DFT results

Formula & Space group & System & Method & Remark & Result \\
\hline
amorphous In-Ga-Zn oxide (In:Ga:Zn = 1:1:2) & - & O atom (bonded to 2 Ga and 2 Zn; 3.44 Å from the defect) at interstitial H (charge -1; as a hydroxyl; nearest metals Zn at 2.3 Å, Zn at 2.3 Å, Ga at 2.5 Å, Ga at 2.8 Å and In at 3.0 Å) & LAK on r2SCAN geometries & such values missed their lab check; a learned potential made the glass; metals trap two of the electrons, and in HSE06 such forms are almost never as stable as charge +1 & C_Q (e²qQ/h) of ¹⁷O 2.72 MHz \\
monoclinic HfO2 & P21/c, monoclinic & Cu interstitial, in the lowest form on its migration path & HSE06 & not checked against measurements & relaxation volume of the defect with charge +1, electron chemical potential at the VBM 6.1 Å3; charge-state +1 relaxation volume, Fermi level pinned to the conduction band edge 6.2 Å3 \\
amorphous Al2O3 surface with an OH density of 7.2 nm⁻² & - & reaction O-H* + Si3H8 → O-SiH2(SiH3)* + SiH4, 1.11 nm² cell & HSE06-D3(BJ)//r2SCAN+rVV10 & r2SCAN+rVV10 missed its lab check on barriers; a higher saddle may lie on the way; one patch of a glass that a learned potential made; other bonds change too; the slab has a lower form & transition-state energy referenced to the reactants at infinite separation 0.00 eV \\
decomposition of adsorbed Al(iPr-amd)(C2H5) to adsorbed Al(C2H5) and adsorbed N,N'-diisopropylacetamidinate on the CoAl(110) surface terminated by both aluminum and cobalt & - & iPr-amd: N,N'-diisopropylacetamidinate & RPBE//rev-vdW-DF2 & this method puts whole depositions too far uphill & reaction energy with each species adsorbed separately 0.36 eV \\
a-InGaO (In:Ga = 2:1) & - & O atom (bonded to 3 In and 1 Ga; to 4 In and 1 Ga without the defect; 3.21 Å from the defect) at an O vacancy holding two H (charge 0; as two H on metals; the missing O was bonded to 4 In; nearest metals In at 2.1 Å, In at 2.2 Å, In at 2.6 Å, In at 2.6 Å and In at 3.5 Å) & r2SCAN & such values missed their lab check; a learned potential made the glass & C_Q (e²qQ/h) of ¹⁷O 1.98 MHz; quadrupolar asymmetry parameter ηQ 0.74 \\
a-InGaZnO4 (cooling rate 270 K/ps) & - & Ga atom (bonded to 4 O; 2.38 Å from the defect) at interstitial H (charge +1; as a hydroxyl; nearest metals Ga at 2.4 Å, Zn at 2.4 Å, Zn at 2.6 Å, Zn at 2.9 Å and Zn at 3.2 Å) & LAK on r2SCAN geometries & such values missed their lab check; a learned potential made the glass & quadrupole interaction constant C_Q of the ⁷¹Ga nucleus 33.9 MHz \\
H atom transfer from adsorbed C2H5 to the Si-terminated NbSi2(10-12) surface, leaving C2H4* & - & - & rev-vdW-DF2 & the barrier may be too low, as DFT didn't follow the whole path & r(C···H) of the scissile bond in the transition structure 1.78 Å; magnitude of the imaginary frequency at the transition state in the rigid-slab approximation 676 cm-1; q_Bader(ads) at the TS -1.07 e; ZPE difference between transition state and initial state -0.18 eV \\
Ag & Fm-3m, cubic & in shear on (111) along [11-2], other stresses relaxed & r2SCAN & not checked against measurements; so low a stress is rough, and there may be a later peak & shear strain (engineering) at peak stress 14 % \\